Q: What does r2SCAN on r2SCAN+rVV10 geometries give for an O atom (in C2H4O2; bonded to H and C) of reacted acetic acid (turned into C3H7O2 (with CH3 from the slab, on Si)) on α-cristobalite SiO$_2$(101) surface with 2.4 OSi(CH3)3 and 2.4 OH groups per nm² (adsorbed at a surface density of 0.61 × 10¹⁴ per cm²) (remark: one of several forms of this termination; other products may be lower)?
A: The ground-state partial charge on O from Bader analysis is -1.21 e, the net Bader charge of the core-ionized oxygen atom, core-hole charge included is -0.73 e and the adsorbate's uptake of Bader electrons in response to core ionisation (overstates the charge transfer) is 0.33.